Computed values

Calculations on an O atom (neighbours Ga at 1.93 Å (which has 5 O), In at 2.05 Å (5 O), In at 2.10 Å (6 O), Zn at 2.34 Å (5 O)) in amorphous InGaZnO4 (defect-free, quenched sample 1, 1 eV broadening, energy scale calibrated to ZnO's measured peak) with r2SCAN with a full core hole (remark: such values missed their lab check; a learned potential made the glass) yield an onset of the O K-edge absorption (where the cross-section reaches 0.25 Mb) of 532.00 eV, a centroid of the O K-edge absorption (over 528 to 548 eV) of 538.82 eV, a peak energy of the O K-edge absorption (1st of 2 peaks) of 533.7 eV and a peak energy of the O K-edge absorption (2nd of 2 peaks) of 540.2 eV.